At the PET-OMat-S (machine-learned potential) level, tetragonal PbGeSi4N8 (I-4) shows an elastic stiffness constant C44 of 142.9 GPa, a VRH Poisson's ratio of 0.271, an aggregate compressional wave velocity VP of 8.105 km/s, a polycrystalline transverse sound velocity of 4.545 km/s and a Debye temperature from elastic constants of 672.5 K. According to r2SCAN+D3(BJ)-ATM, C2H3N (P21/c) (at 1.5 GPa) has a calculated smallest direct gap of 6.940 eV. According to SevenNet-l3i5+D3(BJ) (machine-learned potential), monoclinic SnCd4SiO8 (P2/m) has a Voigt–Reuss–Hill shear modulus of 48.49 GPa, an E_VRH of 131.9 GPa, a VRH Poisson's ratio of 0.360, an aggregate compressional wave velocity VP of 5.583 km/s, a polycrystalline transverse sound velocity of 2.609 km/s and a Debye temperature from elastic constants of 381.3 K. According to LDA+U, monoclinic H4MnO2F2 (C2/m) (fixed H4CuO2F2 cell) has a maximum atom-resolved spin moment of 4.608 μB. According to PET-OMAD-S (machine-learned potential), BaPtSi3 (I4mm) (-1.5% biaxial strain in the (001) plane) has a ΔE vs. the undeformed cell of 4.689 meV atom⁻¹ and an average in-plane stress (tensile positive) of -2.653 GPa. According to DFT (r2SCAN), MnFePd2 (I4/mmm) (remark: not the ground state) has an aggregate compressional wave velocity VP of 4.975 km/s, a polycrystalline transverse sound velocity of 2.452 km/s and a Debye temperature from elastic constants of 336.1 K. At the r2SCAN+rVV10 level, monoclinic C2H8CaN2O4Te2 (P2_1/c) (at 8 GPa) shows a hole effective mass mh* harmonically averaged over directions of 1.497 m_e. At the DFT-PBEsol level, trigonal NbVTiN3 (P3m1) (fixed TiVCrN3 cell) shows a mean nearest-neighbour (NN) spacing of 2.046 Å and a Nb-site bond length averaged over the 6 nearest neighbours of 2.123 Å. At the DFT-PBEsol level, cubic Ir5Ti (F-43m) shows a lowest optical phonon frequency at Γ (imaginary shown as negative) of -126.4 cm-1. According to DFT (r2SCAN), orthorhombic Al3Ga5P8 (Amm2) (-1% uniaxial strain parallel to [001]) has a mean atomic volume of 20.3 Å³ per atom. According to vdW-DF3-opt2, monoclinic Sc6C2N (C2/m) has an electronic DOS in a window of about ±0.2 eV centered on the Fermi energy of 0.659 states/eV per atom. According to PET-OMat-S (machine-learned potential), orthorhombic Ga2FeCe (Cmcm) has a lowest optical phonon frequency at Γ (imaginary shown as negative) of 65.07 cm-1. According to DFT (r2SCAN), hexagonal Co2ScC (P6_222) (at 7.5 GPa) has a volume change of -3.312 %. At the rVV10 level, orthorhombic C6H2Br2N2O (P2_12_12_1) shows a conduction-band effective mass of 4.08 m_e. According to r2SCAN0, triclinic Pb2CaO5 (P-1) has a calculated VBM–CBM gap of 2.42 eV. At the DFT-PBEsol level, cubic CrRb3S4 (I-43m) (fixed Rb3CrSe4 cell) shows a magnetic moment of 0.12 μ_B/atom.